{"formula": "Ni₅Cu₂Sn", "sg": "I4/mmm, no. 139", "xc": "GGA-PBEsol", "remark": "without LO-TO splitting", "maximum zone-center phonon frequency (no LO-TO splitting) [cm⁻¹]": 282}
{"formula": "ZnSc₂SnO₆", "sg": "R3, no. 146", "xc": "MACE-MPA-0 (machine-learned potential)", "remark": "without LO-TO splitting", "maximum zone-center phonon frequency (no LO-TO splitting) [cm⁻¹]": 613}
{"formula": "Sr₂NiCu", "sg": "P6₃/mmc, no. 194", "xc": "MACE-MPA-0 (machine-learned potential)", "remark": "without LO-TO splitting", "maximum zone-center phonon frequency (no LO-TO splitting) [cm⁻¹]": 184}
{"formula": "TaWIrRh₅", "sg": "Amm2, no. 38", "xc": "GGA-PBEsol", "remark": "without LO-TO splitting", "maximum zone-center phonon frequency (no LO-TO splitting) [cm⁻¹]": 254}
{"formula": "Zn₃FeS₄", "sg": "I4̄2m, no. 121", "xc": "GGA-PBEsol", "remark": "without LO-TO splitting", "maximum zone-center phonon frequency (no LO-TO splitting) [cm⁻¹]": 340}
{"formula": "MoRuSi", "sg": "P6̄m2, no. 187", "xc": "GGA-PBEsol", "remark": "without LO-TO splitting", "maximum zone-center phonon frequency (no LO-TO splitting) [cm⁻¹]": 403}
{"formula": "K₂MgCl₂Br₂", "sg": "I4/mmm, no. 139", "xc": "PET-OMat-S (machine-learned potential)", "remark": "without LO-TO splitting", "maximum zone-center phonon frequency (no LO-TO splitting) [cm⁻¹]": 262}
{"formula": "ScMn₂P₂", "sg": "I4/mmm, no. 139", "xc": "SevenNet-l3i5 (machine-learned potential)", "remark": "doubtful: it relaxed to a cell whose proportions differ from the given one's by over 8%; without LO-TO splitting", "maximum zone-center phonon frequency (no LO-TO splitting) [cm⁻¹]": 454}
{"formula": "HfPdMn", "sg": "I4mm, no. 107", "xc": "PET-OMat-S (machine-learned potential)", "remark": "not the ground state; without LO-TO splitting", "maximum zone-center phonon frequency (no LO-TO splitting) [cm⁻¹]": 197}
{"formula": "C14H12N2O4", "sg": "P-1", "xc": "PET-OMAD-S+D3(BJ) (machine-learned potential)", "remark": "without LO-TO splitting", "maximum zone-center phonon frequency (no LO-TO splitting) [cm⁻¹]": 3112}
{"formula": "BiGa₂AlN₄", "sg": "I4̄, no. 82", "xc": "GGA-PBEsol", "remark": "without LO-TO splitting", "maximum zone-center phonon frequency (no LO-TO splitting) [cm⁻¹]": 625}
{"formula": "HgSnSeTe", "sg": "Amm2, no. 38", "xc": "rVV10", "remark": "without LO-TO splitting", "maximum zone-center phonon frequency (no LO-TO splitting) [cm⁻¹]": 167}